LuTi<sub>2</sub>Ni<sub>4</sub>Pd<sub>5</sub> (P4/mmm, No. 123) by r2SCAN -> mean atomic volume 13.9 A^3/atom
Y<sub>3</sub>Ni<sub>2</sub>Si<sub>2</sub>I (P6<sub>3</sub>/mmc, No. 194) by r2SCAN -> mean atomic volume 21.4 A^3/atom
CaTi<sub>2</sub>O<sub>5</sub> (Pnma, No. 62) by HSE06 -> mean atomic volume 13.8 A^3/atom
Ba<sub>3</sub>PdHf<sub>2</sub>O<sub>9</sub> (P-3m1, No. 164) by r2SCANh -> mean atomic volume 13.8 A^3/atom